Simulation summary

InPr3N [Pm-3m] / RPBE / total magnetic moment per atom 1.47 μB/atom
L10 MnGa [P4/mmm], spins alternating (110) planes / DFT-PBEsol / total magnetic moment per atom 0.00 μB/atom
ordered VS0.5Se1.5 [P3m1] / PBE+D3(BJ) / total magnetic moment per atom 0.26 μB/atom
FeCr3As4 [P2/m] / revPBE / total magnetic moment per atom 1.03 μB/atom